At the r²SCAN level, Zn3Sr3Ge2 [Cmcm, No. 63] shows a mean Bader basin volume V_Bader of Sr of 21.2 Å3, a mean Bader basin volume V_Bader of Zn of 26.8 Å3 and a mean Bader basin volume V_Bader of Ge of 33.0 Å3. At the r²SCAN level, AgTeF5 [C2/c, No. 15] shows a convex hull distance ΔE_hull of 174 meV per atom, an atomization energy per atom of 3.15 eV per atom, a mass density of 4.39 g/cm3 and a formation energy E_f calculated with spin–orbit coupling (SOC) of -1.775 eV per atom.